At the r2SCAN level, orthorhombic K₂PbO₃ [#62] shows a Vzz(K) of 1.54 ×10²¹ V/m², a K-site field-gradient asymmetry parameter of 0.95, a magnitude of CQ(K) of 2.25 MHz, a K NQR frequency ν_NQR (highest line) of 1.28 MHz, a Vzz(Pb) of -21.2 ×10²¹ V/m² and a Pb-site field-gradient asymmetry parameter of 0.24.
According to r2SCAN+rVV10, the 121Sb nuclear gamma resonance (NGR) spectrum of monoclinic Y₆GeSb₃Se₂ [#12] has an average isomer shift relative to InSb of 1.57 mm/s.
According to r2SCAN, the 193Ir nuclear gamma resonance (NGR) spectrum of orthorhombic SrIrAs₂ [#63] has an iridium isomer shift referenced to metallic iridium of 0.00 mm/s.
At the r2SCAN level, cubic RbB₆ [#221] shows an ε2 at 0.5 eV excluding the intraband (Drude) term of 8.4, an ε2 at 0.75 eV excluding the intraband (Drude) term of 18, an ε2 at 1 eV excluding the intraband (Drude) term of 6.0, an ε2 at 1.25 eV excluding the intraband (Drude) term of 2.6, an ε2 at 1.5 eV excluding the intraband (Drude) term of 0.92 and an ε2 at 2 eV excluding the intraband (Drude) term of 0.10.
According to r2SCAN, Zr8Rh3Ag [P4/mmm] has a CIELAB lightness of 81, a CIELAB a* of -1, a yellowness (b*) of 2 and a CIELAB chroma C* of 3.
At the r2SCAN level, tetragonal Ca₂MgAu₄Si₃ [#115] shows a λ_dip (reflectance) of 470 nm and a reflectance R(λ_dip) of 43 %.
At the r2SCAN level, hexagonal Sc₂Mg₂InGa [#187] shows a magnetic polarization J of 0.019 T and a spin polarization at EF of -22 %.
According to r2SCAN+rVV10, tetragonal Hg₂SiSe₄ [#82] has an E_hull of 0.0 meV/atom, a cohesive energy (E_coh) of 2.81 eV per atom, a ρ of 6.85 g/cm3 and a SOC-corrected formation energy of -0.376 eV per atom.